Task: estimate the r2SCAN ΔSCF on HSE06 geometries result for a Si atom (bonded to 1 H at 1.51 Å and 3 Si at 2.35 Å; bonded to the added H; 5.0 Å into the Si from the interface) at a Si vacancy with added 3 H (charge -1; 3.3 Å into the Si from the interface) in a stack of model 3 of the SiO₂/Si(001) interface (remark: atoms' shifts narrowly missed their lab check; one small model of the interface; the frozen core made Si's shifts 12% too large in test molecules).
Answer: Si 2p core-level shift relative to the same atom in the defect-free structure -0.54 eV